compound & space group & system & functional & remark & D$_{SS}$ [MHz] & absolute value of the rhombic ZFS parameter E (spin-spin part) [MHz] \\
\hline
3C-SiC & F-43m & O on C's site next to a vacancy of Si, 3C polytype, charge 0, spin 1, about C3v symmetry & HSE06 & such values missed their lab check; not corrected for spin contamination & 2001 & 0.00 \\